At the r2SCAN on r2SCAN+rVV10 geometries level, the reaction Si-O + H2O → Si-OH + H-O of one molecule with one Si-O bond in F-doped silicon oxide (SiOF) with 7 at.% F (amorphous Si36F8O68 model) (for a single 1.62 Å bond selected for its low transition-state energy, attacked Si coordinated by 1 F and 3 O, leaving O by 2 Si, Si–O–Si angle 135°) (remark: not checked against measurements; the glass is a bond-switching model) shows an energy of the pre-reaction complex relative to the gas-phase molecule and the bare glass of -0.25 eV.
At the rev-vdW-DF2 on r2SCAN+rVV10 geometries level, the reaction Si-Si + H2O → Si-OH + H-Si of one molecule with one Si-Si bond in Si-rich a-SiN:H with 13 at.% H (Si52N56H16 model) (attack at Si bearing 2 N and 2 Si, leaving Si bearing 1 N and 3 Si at 109°, 112° and 126° to the reacting bond, one 2.6 Å bond chosen for low transition-state energy) (remark: not checked against measurements; the glass is a bond-switching model) shows an energy of the pre-reaction complex relative to the gas-phase molecule and the bare glass of -0.67 eV.
At the rev-vdW-DF2 on r2SCAN+rVV10 geometries level, the reaction Si-CH3 + HBr → Si-Br + CH4 of one molecule with one Si-CH3 bond in low-k organosilicate glass (SiCOH) with a 2:3 CH3:Si ratio (Si27C18O45H54 supercell) (attack on Si bonded to 3 O and 1 C, cleaving one 1.85 Å bond to C that carries 3 H and 1 Si, at 111°, 111° and 111° to that bond, site chosen for low product energy) (remark: not checked against measurements; the glass is a bond-switching model) shows an energy of the pre-reaction complex relative to the gas-phase molecule and the bare glass of -0.08 eV.
At the rev-vdW-DF2 on r2SCAN+rVV10 geometries level, the reaction Si-Si + NH3 → Si-NH2 + H-Si of one molecule with one Si-Si bond in hydrogenated amorphous silicon-carbon alloy (a-SiC:H) with 42 at.% H (model composition Si40C44H60) (at a representative 2.33 Å Si–Si bond, attacked Si coordinated by 1 H, 1 C and 2 Si, leaving Si by 3 C and 1 Si at 99°, 103° and 114° to the bond) (remark: not checked against measurements; the glass is a bond-switching model; other bonds change too) shows an energy of the pre-reaction complex relative to the gas-phase molecule and the bare glass of 1.05 eV.
According to PBE0-D3(BJ) on r2SCAN+rVV10 geometries, the reaction Si-N + CH3OH → Si-OCH3 + H-N of one molecule with one Si-N bond in amorphous SiN:H network in which H makes up 20% of the atoms (Si44N62H26 cell) (a single typical 1.76 Å bond between the attacked Si (bound to 4 N) and the leaving N (bound to 3 Si, angles to the bond 120° and 122°)) (remark: not checked against measurements; the glass is a bond-switching model; other bonds change too; includes a lasting rearrangement of the glass) has an energy of the pre-reaction complex relative to the gas-phase molecule and the bare glass of 0.53 eV.
According to r2SCAN on r2SCAN+rVV10 geometries, the reaction Si-O + HCl → Si-Cl + H-O of one molecule with one Si-O bond in amorphous Si2N2O (at one 1.64 Å bond picked as typical, with the attacked Si bonded to 1 O and 3 N, and the leaving O to 2 Si at an angle of 126° to the bond) (remark: not checked against measurements; a learned potential made the glass) has an energy of the pre-reaction complex relative to the gas-phase molecule and the bare glass of 0.31 eV.
According to rev-vdW-DF2 on r2SCAN+rVV10 geometries, the reaction Si-O + HF → Si-F + H-O of one molecule with one Si-O bond in amorphous phase of SiO2 (one bond chosen for product stability, 1.65 Å long, coordination 4 O at the attacked Si and 2 Si at the leaving O, angle at that O 157°) (remark: not checked against measurements; a learned potential made the glass) has an energy of the pre-reaction complex relative to the gas-phase molecule and the bare glass of -0.19 eV.
At the PBE0-D3(BJ) on r2SCAN+rVV10 geometries level, the reaction Si-CH3 + H2O → Si-OH + CH4 of one molecule with one Si-CH3 bond in hydrogenated amorphous silicon carbonitride (SiCN:H) with 39% H (modelled as Si36N22C28H54) (at one 1.87 Å bond picked as typical, with the attacked Si bonded to 1 H and 3 C, and the leaving C to 3 H and 1 Si at angles of 105°, 113° and 114° to the bond) (remark: not checked against measurements; the glass is a bond-switching model) shows an energy of the pre-reaction complex relative to the gas-phase molecule and the bare glass of -0.41 eV.
At the r2SCAN on r2SCAN+rVV10 geometries level, the reaction Si-O + HCl → Si-Cl + H-O of one molecule with one Si-O bond in amorphous silicon oxycarbide with 9% C and no H (modelled as Si42C10O64) (at one 1.68 Å bond picked for a low product, with the attacked Si bonded to 3 O and 1 C, and the leaving O to 2 Si at an angle of 125° to the bond) (remark: not checked against measurements; the glass is a bond-switching model) shows an energy of the pre-reaction complex relative to the gas-phase molecule and the bare glass of -0.23 eV.
At the r2SCAN+rVV10 level, the reaction Si-CH3 + NH3 → Si-NH2 + CH4 of one molecule with one Si-CH3 bond in organosilicate glass (SiCOH) with one methyl group to each Si (modelled as Si22C22O33H66) (at one 1.84 Å bond picked for a low transition state, with the attacked Si bonded to 3 O and 1 C, and the leaving C to 3 H and 1 Si at angles of 110°, 111° and 113° to the bond) (remark: not checked against measurements; the glass is a bond-switching model) shows an energy of the pre-reaction complex relative to the gas-phase molecule and the bare glass of -0.16 eV.
At the r2SCAN on r2SCAN+rVV10 geometries level, the reaction Si-O + H2 → Si-H + H-O of one molecule with one Si-O bond in amorphous HfSiO4 (at one 1.62 Å bond picked as typical, with the attacked Si bonded to 4 O, and the leaving O to 2 Si at an angle of 133° to the bond) (remark: not checked against measurements; a learned potential made the glass; the search is unsure in glasses with a metal) shows an energy of the pre-reaction complex relative to the gas-phase molecule and the bare glass of 0.02 eV.
According to r2SCAN on r2SCAN+rVV10 geometries, the reaction As-As + H2O → As-OH + H-As of one molecule with one As-As bond in amorphous phase of As2Se3 (at one 2.48 Å bond picked as typical, with the attacked As bonded to 2 Se and 1 As, and the leaving As to 2 Se and 1 As at angles of 87° and 88° to the bond) (remark: not checked against measurements; a learned potential made the glass) has an energy of the pre-reaction complex relative to the gas-phase molecule and the bare glass of -0.27 eV.